[DFT-r2SCAN] Ru (space group Fm-3m), under a constant hydrostatic pressure of 4 GPa, in tension along [111], other stresses relaxed, stress and strain counted from the hydrostatic state (remark: past the first instability in r2SCAN): length of the most stretched Ru–Ru bond at 5% tensile strain = 2.748 Å, length of the most stretched Ru–Ru bond at 7.5% tensile strain = 2.791 Å, length of the most stretched Ru–Ru bond at 10% tensile strain = 2.834 Å, length of the most stretched Ru–Ru bond at 12.5% tensile strain = 2.878 Å, length of the most stretched Ru–Ru bond at 15% tensile strain = 2.922 Å, length of the most stretched Ru–Ru bond at 17.5% tensile strain = 2.966 Å